Relaxed structures from a DFT study of these cases:
- the Cu-C pair (Cu on Ru's site and interstitial C) in Ru (P63/mmc); 96-site supercell
- Cu on Ru's site in Ru (P63/mmc); 96-site supercell
- interstitial C in Ru (P63/mmc); 96-site supercell

They can include metastable forms, forms that only their symmetry keeps from distorting, and reference structures, such as a clean host or a free molecule. Many lattices were held, and may come from another functional. Learned potentials proposed many of the starting structures, and made any amorphous part.

A supercell with Cu in place of Ru and interstitial C (1 C, 1 Cu and 95 Ru atoms), relaxed in r2SCAN:
97
Lattice="10.8325 0 0 -5.4162 9.3812 0 0 0 12.8055" pbc="T T T"
C 0 0.053 0.051
Ru 2.747 1.585 1.086
Ru 5.416 1.555 1.068
Ru 8.085 1.585 1.086
Cu 0 1.69 1.129
Ru -1.361 3.926 1.07
Ru 1.361 3.926 1.07
Ru 4.057 3.91 1.067
Ru 6.775 3.91 1.067
Ru -2.699 6.247 1.067
Ru 2.699 6.247 1.067
Ru 5.416 6.226 1.086
Ru 0 6.257 1.07
Ru -3.983 8.552 1.104
Ru -1.364 8.598 1.067
Ru 1.364 8.598 1.067
Ru 3.983 8.552 1.104
Ru 1.355 0.792 3.233
Ru 4.066 0.784 3.208
Ru 6.767 0.784 3.208
Ru 9.478 0.792 3.233
Ru 0 3.132 3.239
Ru 2.707 3.132 3.199
Ru 5.416 3.127 3.199
Ru 8.125 3.132 3.199
Ru -1.354 5.474 3.207
Ru 1.355 5.474 3.207
Ru 4.06 5.467 3.208
Ru 6.772 5.467 3.208
Ru -2.697 7.808 3.226
Ru 0 7.823 3.204
Ru 2.697 7.808 3.226
Ru 5.416 7.818 3.22
Ru 0 1.565 5.331
Ru 2.713 1.564 5.334
Ru 5.416 1.565 5.338
Ru 8.12 1.564 5.334
Ru -1.356 3.915 5.341
Ru 1.356 3.915 5.341
Ru 4.061 3.907 5.333
Ru 6.772 3.907 5.333
Ru -2.706 6.251 5.342
Ru 0 6.254 5.333
Ru 2.706 6.251 5.342
Ru 5.416 6.254 5.334
Ru -4.06 8.599 5.337
Ru -1.351 8.601 5.339
Ru 1.351 8.601 5.339
Ru 4.06 8.599 5.337
Ru 1.356 0.782 7.469
Ru 4.066 0.782 7.467
Ru 6.766 0.782 7.467
Ru 9.477 0.782 7.469
Ru 0 3.133 7.467
Ru 2.707 3.13 7.463
Ru 5.416 3.128 7.473
Ru 8.125 3.13 7.463
Ru -1.353 5.472 7.472
Ru 1.353 5.472 7.472
Ru 4.062 5.47 7.468
Ru 6.771 5.47 7.468
Ru -2.705 7.816 7.468
Ru 0 7.817 7.471
Ru 2.705 7.816 7.468
Ru 5.416 7.819 7.468
Ru 0 1.575 9.588
Ru 2.723 1.576 9.57
Ru 5.416 1.561 9.601
Ru 8.109 1.576 9.57
Ru -1.358 3.913 9.604
Ru 1.358 3.913 9.604
Ru 4.056 3.911 9.605
Ru 6.776 3.911 9.605
Ru 5.416 6.247 9.576
Ru -2.706 6.251 9.596
Ru 0 6.255 9.61
Ru 2.706 6.251 9.596
Ru -4.053 8.596 9.588
Ru -1.35 8.6 9.601
Ru 1.35 8.6 9.601
Ru 4.053 8.596 9.588
Ru 1.422 0.823 11.7
Ru 4.053 0.786 11.735
Ru 6.779 0.786 11.735
Ru 9.41 0.823 11.7
Ru 2.705 3.118 11.742
Ru 5.416 3.127 11.734
Ru 8.128 3.118 11.742
Ru 0 3.153 11.714
Ru -1.356 5.472 11.737
Ru 1.356 5.472 11.737
Ru 4.069 5.477 11.737
Ru 6.764 5.477 11.737
Ru 5.416 7.742 11.714
Ru -2.681 7.799 11.719
Ru 0 7.825 11.737
Ru 2.681 7.799 11.719

A supercell with Cu in place of Ru and interstitial C (1 C, 1 Cu and 95 Ru atoms), relaxed in r2SCAN:
97
Lattice="10.8325 0 0 -5.4162 9.3812 0 0 0 12.8055" pbc="T T T"
Cu 0 1.537 1.048
Ru -1.448 3.862 1.023
Ru 1.448 3.862 1.023
Ru -2.741 6.278 1.048
Ru 0 6.348 1.028
Ru 2.741 6.278 1.048
Ru 2.723 1.57 1.065
Ru 5.416 1.562 1.064
Ru 8.11 1.57 1.065
Ru 4.057 3.906 1.066
Ru 6.775 3.906 1.066
Ru 5.416 6.256 1.067
Ru -4.056 8.601 1.069
Ru -1.345 8.595 1.067
Ru 1.345 8.595 1.067
Ru 4.056 8.601 1.069
C 0 4.666 2.126
Ru 1.345 0.789 3.22
Ru 4.062 0.779 3.202
Ru 6.77 0.779 3.202
Ru 9.488 0.789 3.22
Ru 2.736 3.107 3.212
Ru 5.416 3.131 3.204
Ru 8.096 3.107 3.212
Ru -1.44 5.519 3.24
Ru 1.44 5.519 3.24
Ru 4.056 5.478 3.205
Ru 6.776 5.478 3.205
Ru -2.707 7.809 3.203
Ru 0 7.847 3.222
Ru 2.707 7.809 3.203
Ru 5.416 7.819 3.199
Ru 0 3.018 3.251
Ru 2.711 1.557 5.336
Ru 5.416 1.562 5.333
Ru 8.121 1.557 5.336
Ru 4.064 3.904 5.34
Ru 6.769 3.904 5.34
Ru 5.416 6.255 5.336
Ru -4.057 8.598 5.335
Ru -1.355 8.601 5.339
Ru 1.355 8.601 5.339
Ru 4.057 8.598 5.335
Ru 0 1.542 5.365
Ru -1.361 3.902 5.351
Ru 1.361 3.902 5.351
Ru -2.721 6.259 5.365
Ru 0 6.259 5.351
Ru 2.721 6.259 5.365
Ru 1.357 0.776 7.477
Ru 4.062 0.781 7.469
Ru 6.77 0.781 7.469
Ru 9.475 0.776 7.477
Ru 0 3.124 7.469
Ru 2.71 3.121 7.471
Ru 5.416 3.125 7.469
Ru 8.122 3.121 7.471
Ru -1.357 5.471 7.472
Ru 1.357 5.471 7.472
Ru 4.065 5.472 7.473
Ru 6.767 5.472 7.473
Ru -2.71 7.819 7.473
Ru 0 7.819 7.47
Ru 2.71 7.819 7.473
Ru 5.416 7.82 7.47
Ru 0 1.56 9.604
Ru 2.711 1.559 9.602
Ru 5.416 1.565 9.602
Ru 8.122 1.559 9.602
Ru -1.355 3.91 9.604
Ru 1.355 3.91 9.604
Ru 4.063 3.908 9.601
Ru 6.769 3.908 9.601
Ru -2.712 6.258 9.601
Ru 0 6.255 9.604
Ru 2.712 6.258 9.601
Ru 5.416 6.26 9.606
Ru -4.06 8.599 9.61
Ru -1.356 8.601 9.603
Ru 1.356 8.601 9.603
Ru 4.06 8.599 9.61
Ru 1.347 0.788 11.721
Ru 4.063 0.781 11.735
Ru 6.769 0.781 11.735
Ru 9.485 0.788 11.721
Ru 0 3.113 11.703
Ru 2.723 3.116 11.711
Ru 5.416 3.131 11.732
Ru 8.11 3.116 11.711
Ru -1.364 5.48 11.72
Ru 1.364 5.48 11.72
Ru 4.068 5.477 11.731
Ru 6.765 5.477 11.731
Ru -2.711 7.823 11.734
Ru 0 7.829 11.709
Ru 2.711 7.823 11.734
Ru 5.416 7.823 11.75

A supercell with Cu in place of Ru and interstitial C (1 C, 1 Cu and 95 Ru atoms), relaxed in r2SCAN:
97
Lattice="10.8325 0 0 -5.4162 9.3812 0 0 0 12.8055" pbc="T T T"
Cu 0.027 1.579 1.111
Ru 2.713 1.562 1.07
Ru 5.403 1.568 1.093
Ru 8.119 1.575 1.091
Ru -1.354 3.915 1.074
Ru 1.355 3.914 1.07
Ru 4.062 3.909 1.07
Ru 6.77 3.913 1.074
Ru 2.705 6.24 1.093
Ru -2.709 6.254 1.062
Ru -0.004 6.252 1.072
Ru 5.42 6.252 1.074
Ru -4.057 8.596 1.074
Ru -1.358 8.597 1.072
Ru 1.346 8.595 1.083
Ru 4.07 8.589 1.091
Ru 1.354 0.784 3.224
Ru 4.061 0.782 3.204
Ru 6.768 0.784 3.201
Ru 9.488 0.787 3.22
Ru 0.002 3.126 3.224
Ru 2.707 3.127 3.194
Ru 5.415 3.131 3.208
Ru 8.127 3.131 3.196
Ru -1.355 5.475 3.201
Ru 1.354 5.471 3.204
Ru 4.064 5.469 3.208
Ru 6.773 5.474 3.205
Ru -2.707 7.815 3.201
Ru -0.001 7.817 3.202
Ru 2.709 7.815 3.201
Ru 5.421 7.818 3.196
Ru 0.006 1.567 5.328
Ru 2.712 1.564 5.335
Ru 5.414 1.567 5.337
Ru 8.124 1.565 5.332
Ru -1.35 3.916 5.334
Ru 1.356 3.912 5.335
Ru 4.059 3.907 5.335
Ru 6.772 3.911 5.33
Ru -2.706 6.255 5.34
Ru 0 6.253 5.33
Ru 2.71 6.251 5.337
Ru 5.419 6.254 5.33
Ru -4.054 8.599 5.334
Ru -1.355 8.6 5.33
Ru 1.354 8.599 5.333
Ru 4.063 8.598 5.332
Ru 9.486 0.786 7.449
Ru 8.128 3.142 7.432
Ru -0.009 7.812 7.443
Ru 5.431 7.814 7.432
Ru 1.359 0.783 7.464
Ru 4.058 0.783 7.464
Ru 6.763 0.786 7.451
Ru 0.004 3.131 7.464
Ru 2.706 3.126 7.473
Ru 5.413 3.131 7.465
Ru -1.35 5.471 7.468
Ru 1.353 5.468 7.464
Ru 4.064 5.468 7.465
Ru 6.769 5.472 7.467
Ru -2.708 7.822 7.468
Ru 2.708 7.81 7.451
Ru 0.025 1.578 9.587
Ru 2.708 1.558 9.608
Ru 5.385 1.579 9.582
Ru 8.125 1.665 9.559
Ru -1.363 3.906 9.611
Ru 1.349 3.912 9.608
Ru 4.059 3.907 9.605
Ru 6.779 3.905 9.603
Ru 2.706 6.219 9.582
Ru -2.709 6.253 9.597
Ru 0.001 6.264 9.606
Ru 5.418 6.264 9.603
Ru 4.151 8.549 9.559
Ru -4.069 8.593 9.611
Ru -1.345 8.595 9.606
Ru 1.279 8.556 9.57
C 8.168 0.025 10.694
Ru 1.338 0.783 11.721
Ru 4.065 0.786 11.739
Ru -0.007 3.112 11.721
Ru 2.705 3.125 11.748
Ru 5.413 3.12 11.736
Ru -1.355 5.472 11.738
Ru 1.359 5.472 11.739
Ru 4.054 5.473 11.736
Ru 6.765 5.47 11.737
Ru -2.709 7.817 11.738
Ru 6.679 0.831 11.773
Ru 9.563 0.831 11.816
Ru 8.123 3.163 11.765
Ru 2.705 7.714 11.773
Ru -0.028 7.802 11.753
Ru 5.446 7.799 11.765
